Simulation summary

- Mg3Ag2Ga4Al2 (space group P-3m1): vdW-DF-cx (remark: doubtful: it includes the strain energy of another functional's geometry) formation energy -0.08 eV/atom